First-principles data

## F_O in the Ti<sub>3</sub>AlC(001)/a-HfO<sub>2</sub>/Ti<sub>3</sub>AlC(001) stack, N = 7.2×10¹³ cm⁻², 1.8 Å from the electrode's outermost plane at interface 1, site with 1 Al and 2 Hf bonds
HSE06 results
remark: one site in one model; run without spin
Bader electrons gained by the electrode from the defect: 0.28
Q<sub>Bader</sub>(F): -0.95 e